compound	symmetry	functional	average volume per atom [Å3/atom]
CuAl3	I4/mmm	PET-OMat-S (machine-learned potential)	15.1
Hf2Ca2GeCl5	Immm	PET-OMat-S (machine-learned potential)	23.9
Ge5Si7	Cm	Tersoff (force field)	21.1
Li5PS4Cl2	Amm2	PET-OMAD-S (machine-learned potential)	18.1